First-principles data

Formula	Case	Method	Remark	Result
amorphous SiO₂ with an OH coverage of 4.1 nm⁻²	etch step (*O)2SiF2 + HF(g) + H2O(g) → (*O)SiF3 + *OH + H2O(g) (HF breaking the Si-O back bond, with H2O as the proton's relay; once the site has reacted with 1 HF), site with one Si atom initially bonded to two F (1.57, 1.57 Å) and two O (1.61, 1.61 Å), 1.45 nm² surface cell	ωB97M-V//r2SCAN+rVV10	not checked against measurements; one patch of a glass that a learned potential made; one site of one small amorphous model; the surface is metastable, as it has a lower form	co-adsorption energy of both molecules before reaction (negative if bound) -1.25 eV; reaction energy (from the separated reactants to the separated products) -0.58 eV; reaction energy (from the separated reactants to the adsorbed products, before desorption) -1.31 eV; desorption energy of the gaseous product 0.73 eV
Si(100)-2×1 with the dangling bond of every dimer atom saturated by one F	etch step (*Si)2(*SiF)SiF + H2O(g) + H2O(g) → (*Si)2(*SiF)Si(OH) + HF(g) + H2O(g) (H2O replacing F, with a second H2O as the proton's relay), in-plane cell area of 1.18 nm²	HSE06-D3(BJ)//r2SCAN+rVV10 with a ωB97M-V cluster correction	not checked against measurements	co-adsorption energy of both molecules before reaction (negative if bound) -1.06 eV; reaction energy (from the separated reactants to the separated products) 0.28 eV; reaction energy (from the separated reactants to the adsorbed products, before desorption) -0.77 eV; desorption energy of both gaseous products 1.05 eV